Calculated properties

Ag3TaS4 (Pmn21) by r2SCAN → mean Bader charge on silver atoms 0.48 e, mean Bader charge on tantalum atoms 2.07 e, mean Bader charge on sulfur atoms -0.88 e
Na4NiPd3O8 (C2/m) by r2SCAN+U → volume 11.2 A^3/atom
EuMnO3 (Pnma, No. 62) by r2SCAN+U → elastic tensor component C11 238 GPa, elastic tensor component C12 130 GPa, elastic tensor component C13 119 GPa, elastic tensor component C22 276 GPa, elastic tensor component C23 150 GPa, elastic tensor component C33 287 GPa
Bi4Al7CrO18 (P2, No. 3) by r2SCAN+U → energy above the convex hull 0.0 meV atom⁻¹, crystal density 6.24 g/cm^3, ΔEf with SOC -2.604 eV atom⁻¹